crystal & symmetry & system & method & density of states within about 0.2 eV of the Fermi energy [states/eV per atom] \\
\hline
NbReTe4 & P-6m2, hexagonal & - & r2SCAN+rVV10 & 0.757 \\
K2ZrMoO6 & P4/mmm, tetragonal & at 6 GPa & DFT-PBEsol & 0.115 \\